Computed values

With LC-ωPBE-D3(BJ)/SMD//B3LYP-D4 with no outer waters, we obtain for the solution-phase equilibrium C2H2N3⁻ + [Pb(H2O)6]²⁺ ⇌ [Pb(C2H2N3)(H2O)3]⁺ + 3 H2O (solvent: water) (ligand, in any protonation state: 1,2,4-triazole) (remark: the same calculation in ωB97M-V/SMD missed its lab check; the method's mean absolute error on like measurements is 8.8 log units) a log10 of the binding constant at 25 °C of 11.6.

With ωB97M-V/SMD//B3LYP-D4 with 12 explicit outer waters plus a DLPNO-CCSD(T) correction found without them, we obtain for the aqueous-phase equilibrium with reactants [Cu(H2O)4]⁺ + C2H3N3 and products [Cu(C2H3N3)(H2O)2]⁺ + 2 H2O (ligand, in any protonation state: 1,2,4-triazole) (remark: the same calculation in ωB97M-V/SMD missed its lab check; the method's mean absolute error on like measurements is 2.3 log units; a structure keeps a stray imaginary mode) a log10 of the binding constant at 25 °C of 6.6.

Calculations on the aqueous complex-formation reaction Ni(C2H4NO2)(H2O)4⁺ + C2H4NO2⁻ = Ni(C2H4NO2)2(H2O)2⁰ + 2 H2O (ligand, in any protonation state: glycinate) with ωB97M-V/SMD//B3LYP-D4 with 12 explicit outer waters (remark: this method missed its lab check; the method's mean absolute error on like measurements is 1.8 log units) yield a log10 of the binding constant at 25 °C of 3.8 and a standard Gibbs energy of reaction at 25 °C of -21.8 kJ/mol.

Calculations on the complex formation equilibrium [Ga(C2H8N2)(H2O)4]³⁺ + C2H8N2 ⇄ [Ga(C2H8N2)2(H2O)2]³⁺ + 2 H2O in aqueous medium (ligand, in any protonation state: ethylenediamine) with LC-ωPBE-D3(BJ)/SMD//B3LYP-D4 with no outer waters (remark: the same calculation in ωB97M-V/SMD missed its lab check; the method's mean absolute error on like measurements is 8.8 log units) yield a log10 of the binding constant at 25 °C of 18.7.

Calculations on the solution-phase equilibrium CH2N5⁻ + [Pb(H2O)6]²⁺ ⇌ [Pb(CH2N5)(H2O)4]⁺ + 2 H2O (solvent: water) (ligand, in any protonation state: 5-aminotetrazolate) with ωB97M-V/C-PCM//B3LYP-D4 with no outer waters (remark: the same calculation in ωB97M-V/SMD missed its lab check) yield a log10 of the binding constant at 25 °C of 8.0.

Calculations on the anation of [Co(H2O)6]³⁺ by C2H3O2⁻ in aqueous medium to yield [Co(C2H3O2)(H2O)5]²⁺ and H2O (ligand, in any protonation state: acetate) with DLPNO-CCSD(T)/CBS//B3LYP-D4 plus ωB97M-V/SMD solvation with no outer waters (remark: the same calculation in ωB97M-V/SMD missed its lab check; the method's mean absolute error on like measurements is 9.5 log units) yield a log10 of the binding constant at 25 °C of 19.2.

Calculations on the aqueous equilibrium [Pd(H2O)4]²⁺ + NH2OH ⇌ [Pd(NH2OH)(H2O)3]²⁺ + H2O (ligand, in any protonation state: hydroxylamine) with ωB97M-V/C-PCM//B3LYP-D4 with no outer waters (remark: the same calculation in ωB97M-V/SMD missed its lab check) yield a log10 of the binding constant at 25 °C of 12.5.

With r2SCAN-D4/SMD//B3LYP-D4 with 12 explicit outer waters, we obtain for aqueous complex formation ([Mn(H2O)6]^2+ + CH2N5^- = [Mn(CH2N5)(H2O)5]^+ + H2O) (ligand, in any protonation state: 5-aminotetrazolate) (remark: the same calculation in ωB97M-V/SMD missed its lab check; the method's mean absolute error on like measurements is 1.9 log units) a log10 of the binding constant at 25 °C of 3.2.

With r2SCAN-D4/SMD//B3LYP-D4 with 12 explicit outer waters, we obtain for ligand substitution in water (C3H2O4²⁻ + [Cr(H2O)6]³⁺ ⇌ [Cr(C3H2O4)(H2O)4]⁺ + 2 H2O) (ligand, in any protonation state: malonate) (remark: the same calculation in ωB97M-V/SMD missed its lab check; the method's mean absolute error on like measurements is 1.9 log units) a log10 of the binding constant at 25 °C of 14.9.

Calculations on F⁻ binding to [CdF(H2O)5]⁺ in water (giving [CdF2(H2O)4] + H2O) with ωB97M-V/SMD//B3LYP-D4 with 12 explicit outer waters (remark: this method missed its lab check; the method's mean absolute error on like measurements is 1.8 log units) yield a log10 of the binding constant at 25 °C of -2.1 and a standard Gibbs energy of reaction at 25 °C of 11.7 kJ/mol.

With PBE0-D3(BJ)/SMD//B3LYP-D4 with 12 explicit outer waters, we obtain for the aqueous equilibrium [Au(H2O)4]³⁺ + CH2N5⁻ ⇌ [Au(CH3N5)(OH)(H2O)2]²⁺ + H2O (ligand, in any protonation state: 5-aminotetrazolate) (remark: the same calculation in ωB97M-V/SMD missed its lab check; the method's mean absolute error on like measurements is 2.2 log units) a log10 of the binding constant at 25 °C of 16.8.

With ωB97M-V/SMD//B3LYP-D4 with 12 explicit outer waters plus a DLPNO-CCSD(T) correction found without them, we obtain for the aqueous equilibrium [Ga(H2O)6]³⁺ + Br⁻ ⇌ [GaBr(H2O)5]²⁺ + H2O (remark: the same calculation in ωB97M-V/SMD missed its lab check; the method's mean absolute error on like measurements is 2.3 log units) a log10 of the binding constant at 25 °C of -0.9.

With LC-ωPBE-D3(BJ)/SMD//B3LYP-D4 with no outer waters, we obtain for NH2OH binding to [Ni(NH2OH)2(H2O)4]²⁺ in water (giving [Ni(NH2OH)3(H2O)3]²⁺ + H2O) (ligand, in any protonation state: hydroxylamine) (remark: the same calculation in ωB97M-V/SMD missed its lab check; the method's mean absolute error on like measurements is 8.8 log units) a log10 of the binding constant at 25 °C of 3.4.

With PBE0-D3(BJ)/SMD//B3LYP-D4 with 12 explicit outer waters, we obtain for C3H3NS binding to [Ni(H2O)6]²⁺ in water (giving [Ni(C3H3NS)(H2O)5]²⁺ + H2O) (ligand, in any protonation state: thiazole) (remark: the same calculation in ωB97M-V/SMD missed its lab check; the method's mean absolute error on like measurements is 2.2 log units) a log10 of the binding constant at 25 °C of 6.0.

Calculations on the aqueous equilibrium [Zn(NH3)5]²⁺ + NH3 ⇌ [Zn(NH3)6]²⁺ with ωB97M-V/SMD//B3LYP-D4 with 12 explicit outer waters plus a DLPNO-CCSD(T) correction found without them (remark: the same calculation in ωB97M-V/SMD missed its lab check; the method's mean absolute error on like measurements is 2.3 log units) yield a log10 of the binding constant at 25 °C of -0.9.

With PBE0-D3(BJ)/SMD//B3LYP-D4 with no outer waters, we obtain for the formation of [MgF(H2O)5]⁺ from [Mg(H2O)6]²⁺ and F⁻ in water with loss of H2O (remark: the same calculation in ωB97M-V/SMD missed its lab check; the method's mean absolute error on like measurements is 8.8 log units) a log10 of the binding constant at 25 °C of 13.7.